DFT results

At the DFT (PBEsol) level, P at the Σ5 symmetric tilt GB in bcc Mo with boundary plane (310) and tilt axis [001] (areal solute density 1.27 atoms/nm²) (remark: the same calculation in r2SCAN missed its lab check) shows a strongest-binding-site segregation energy, relative to the most stable site in bulk Mo (negative if bound) of -1.47 eV.